DFT results

[PBEsol] TaWMo4P6 (Pmm2), +0.8% biaxial strain in the (010) plane: near-Fermi-level density of states (DOS, window half-width ≈ 0.4 eV) = 0.415 states/eV per atom, elastic strain energy = 2.112 meV atom⁻¹, avg. in-plane stress (+ = tension) = 2.952 GPa
[PBE+D3(BJ)] Mo1 Re1 S4 (P-3m1, #164): near-Fermi-level density of states (DOS, window half-width ≈ 0.4 eV) = 0.449 states/eV per atom
[LDA] CoAuAg6In4 (Cm): near-Fermi-level density of states (DOS, window half-width ≈ 0.4 eV) = 0.499 states/eV per atom, spin polarization near the Fermi level = -32.11 %, highest spin moment of any atom = 0.912 μ_B
[PBEsol] Hf2 N6 Ti3 Zr1 (Cm, #8), +2% biaxial strain in the (001) plane: near-Fermi-level density of states (DOS, window half-width ≈ 0.4 eV) = 0.371 states/eV per atom, elastic strain energy = 12.99 meV atom⁻¹, avg. in-plane stress (+ = tension) = 9.808 GPa
[LDA] Co4GeSi3 (P21), +3.6% uniaxial strain along [010], other dimensions held: near-Fermi-level density of states (DOS, window half-width ≈ 0.4 eV) = 0.598 states/eV per atom
[r2SCAN] ordered NiP0.5As0.5 (Amm2, #38), Amm2 order with 39% unlike pairs: near-Fermi-level density of states (DOS, window half-width ≈ 0.4 eV) = 0.471 states/eV per atom
[PBEsol] Ga2 Li1 Zn1 (P2/m, #10), on the lattice of LiCdGa2: near-Fermi-level density of states (DOS, window half-width ≈ 0.4 eV) = 0.352 states/eV per atom
[PBEsol] Ga6 N5 P1 (P3m1, #156): near-Fermi-level density of states (DOS, window half-width ≈ 0.4 eV) = 0.047 states/eV per atom
[BLYP] C1 Hf1 N5 Ti5 (Cm, #8), +1% uniaxial strain along [100]: near-Fermi-level density of states (DOS, window half-width ≈ 0.4 eV) = 0.375 states/eV per atom
[PBE] Ir1 O4 Ti1 (P21/c, #14), -0.5% uniaxial strain along [001]: near-Fermi-level density of states (DOS, window half-width ≈ 0.4 eV) = 0.388 states/eV per atom, elastic strain energy = 0.142 meV atom⁻¹, tension-positive uniaxial stress = -0.884 GPa
[LDA] Mo3 Sn1 Te8 (Pmm2, #25): near-Fermi-level density of states (DOS, window half-width ≈ 0.4 eV) = 0.394 states/eV per atom
[BLYP] Hf1 Si4 W1 (P2/c, #13): near-Fermi-level density of states (DOS, window half-width ≈ 0.4 eV) = 0.307 states/eV per atom
[PBEsol] Th2GaH4 (I4/mcm): near-Fermi-level density of states (DOS, window half-width ≈ 0.4 eV) = 0.284 states/eV per atom, arithmetic mean of the Voigt and Reuss shear moduli = 65.51 GPa, Young's modulus (Voigt–Reuss–Hill average) = 163.5 GPa, single-crystal elastic constant C11 = 191.1 GPa, single-crystal elastic constant C12 = 63.13 GPa, single-crystal elastic constant C13 = 64.68 GPa
[WC] Ni1 Pd1 Si2 (P21/m, #11), +1.5% biaxial strain in the (001) plane: near-Fermi-level density of states (DOS, window half-width ≈ 0.4 eV) = 0.294 states/eV per atom
[PBEsol] C1 Ge5 Si6 (P3m1, #156), at 6 GPa: near-Fermi-level density of states (DOS, window half-width ≈ 0.4 eV) = 0.090 states/eV per atom
[LAK] ordered Sn0.75Si0.25Te2 (P-3m1, #164): near-Fermi-level density of states (DOS, window half-width ≈ 0.4 eV) = 0.441 states/eV per atom
[PBE] Au2 Ni1 O4 (I41/a, #88), -1% biaxial strain in the (001) plane (remark: doubtful): near-Fermi-level density of states (DOS, window half-width ≈ 0.4 eV) = 0.401 states/eV per atom
[PBEsol] C3 Hf1 Mo1 Ta1 (P-3m1, #164), at 10 GPa: near-Fermi-level density of states (DOS, window half-width ≈ 0.4 eV) = 0.336 states/eV per atom
[PBE] Ge3 Si5 W1 Zr3 (P2, #3), +4.5% shear strain between [010] and [100]: near-Fermi-level density of states (DOS, window half-width ≈ 0.4 eV) = 0.290 states/eV per atom, elastic strain energy = 9.841 meV atom⁻¹, τ = 4.312 GPa
[PBE] Cu1 Pb3 Zr5 (P63/mcm, #193), +1% biaxial strain in the (10-10) plane, other dimensions held: near-Fermi-level density of states (DOS, window half-width ≈ 0.4 eV) = 0.808 states/eV per atom, elastic strain energy = 3.270 meV atom⁻¹, avg. in-plane stress (+ = tension) = 2.292 GPa
[PBE] PtPd2 (Cmmm) (remark: doubtful): near-Fermi-level density of states (DOS, window half-width ≈ 0.4 eV) = 1.598 states/eV per atom
[PBEsol] Ta3Nb3C4N2 (Pm), +4.5% uniaxial strain along [001]: near-Fermi-level density of states (DOS, window half-width ≈ 0.4 eV) = 0.478 states/eV per atom
[PBEsol] Ge1 Si4 Sn1 (Cm, #8): near-Fermi-level density of states (DOS, window half-width ≈ 0.4 eV) = 0.047 states/eV per atom
[revTPSS] In1 Mg10 Tl1 (C2, #5), -1.2% biaxial strain in the (001) plane: near-Fermi-level density of states (DOS, window half-width ≈ 0.4 eV) = 0.390 states/eV per atom
[PBEsol] As1 Nb1 P1 (Cm, #8), -0.75% uniaxial strain along [010]: near-Fermi-level density of states (DOS, window half-width ≈ 0.4 eV) = 0.154 states/eV per atom, elastic strain energy = 0.711 meV atom⁻¹, tension-positive uniaxial stress = -1.629 GPa
[MS2] tin (Immm, #71), at 1 GPa: near-Fermi-level density of states (DOS, window half-width ≈ 0.4 eV) = 0.498 states/eV per atom
[PBE] VCo4Si10 (I4/mmm): near-Fermi-level density of states (DOS, window half-width ≈ 0.4 eV) = 0.404 states/eV per atom, spin polarization near the Fermi level = 7.51 %
[LDA] Mo1 O9 W2 (P4/mmm, #123), at 6 GPa (remark: doubtful): near-Fermi-level density of states (DOS, window half-width ≈ 0.4 eV) = 0.114 states/eV per atom
[rev-vdW-DF2] Sc4Co7Ge6 (Im-3m): near-Fermi-level density of states (DOS, window half-width ≈ 0.4 eV) = 0.577 states/eV per atom
[WC] Ge1 Hf1 Si1 W1 (Pmmm, #47): near-Fermi-level density of states (DOS, window half-width ≈ 0.4 eV) = 0.508 states/eV per atom
[PBEsol] ordered WGe0.5Si1.5 (Pm, #6), -3% uniaxial strain along [001]: near-Fermi-level density of states (DOS, window half-width ≈ 0.4 eV) = 0.158 states/eV per atom, elastic strain energy = 19.31 meV atom⁻¹, tension-positive uniaxial stress = -15.52 GPa
[PBE] La1 Ni2 Zn1 (P63/mmc, #194), -1.5% biaxial strain in the (10-10) plane: near-Fermi-level density of states (DOS, window half-width ≈ 0.4 eV) = 0.657 states/eV per atom, elastic strain energy = 3.902 meV atom⁻¹, avg. in-plane stress (+ = tension) = -2.402 GPa